DFT results

Crystal	Symmetry	Case	expt.	Method	Remark	Result
GaS	Pnnm	+2% uniaxial strain along [100]	unstrained GaS (P63/mmc): smallest direct gap = 2.83 eV (single crystal, 298 K, peak position, possibly excitonic, reflection peak)	RS-DDH	-	calculated minimum vertical band gap 2.962 eV
VRu3B	Pm-3m	-	-	DFT (PBEsol)	-	V/N 12.6 A^3/atom
Ga3Al3P2As4	P3m1	-	-	DFT (PBEsol)	-	enthalpy of formation -0.40 eV atom⁻¹
cubic PdLiP	F-43m, no. 216	same cell size and shape as CuPdP	-	WC	-	N(E) within ~0.2 eV of EF 0.514 states/eV per atom; Fermi-surface average of vF 7.264 10⁵ m/s
monoclinic Al4GaBAs6	Cm, no. 8	-	-	DFT (PBEsol)	-	minimum optical phonon frequency ω_min at the Γ point (imaginary modes negative) 57.99 cm-1
tetragonal In4CuAu	P4/mmm, no. 123	-	-	OFR2	-	N(E) within ~0.2 eV of EF 0.337 states/eV per atom
NiAs-type SnPt	P63/mmc, no. 194	-	-	HSE06 hybrid DFT	-	N(E) within ~0.2 eV of EF 0.300 states/eV per atom; Fermi-surface average of vF 12.66 10⁵ m/s
La3FeSb	P4mm	-	-	DFT (PBEsol)	doubtful	avg. NN distance rNN 2.696 Å
GeSi8C	R3m	at 16 GPa	-	MACE-MPA-0 (machine-learned potential)	without LO-TO splitting	highest phonon wavenumber at q = 0 (without LO–TO splitting) 724 cm-1
trigonal WNb5C3	P3m1, no. 156	-	-	HSE06 hybrid DFT	doubtful	N(E) within ~0.2 eV of EF 0.305 states/eV per atom
orthorhombic ordered CaZn2Si0.5Ge1.5	Amm2, no. 38	-	-	DFT (PBEsol)	doubtful: it relaxed to a cell whose proportions differ from the given one's by over 8%	V/N 18.5 A^3/atom
cubic MgCs2GeCl6	Fm-3m, no. 225	same cell size and shape as Cs2CdGeCl6	-	vdW-DF3-opt2	-	minimum optical phonon frequency ω_min at the Γ point (imaginary modes negative) 46.94 cm-1